First-principles data

Task: estimate the PBEsol result for layered hexagonal (held flat) Al0.67Sc0.33N with Hf on 12.5% of the cation sites and compensating vacancies on 4.17% of the cation sites (stress-free, one quasi-random Al24Sc16Hf6N48 cell) (remark: the same calculation in HSE06 missed its lab check).
Answer: calculated bandgap (counting any defect levels) 1.23 eV

Task: estimate the ωB97M-V//ωB97X-D3(BJ) result for gaseous TiCl3(NSi2H6) (name: trichloro(disilylamido)titanium).
Answer: proportion of N 2p character in the vertically ionised molecular orbital 56 %, proportion of H 1s character in the vertically ionised molecular orbital 21 %, proportion of Cl 3p character in the vertically ionised molecular orbital 14 %, proportion of Ti 3d character in the vertically ionised molecular orbital 5 % and RMS radius of the orbital vacated by vertical ionization 2.1 Å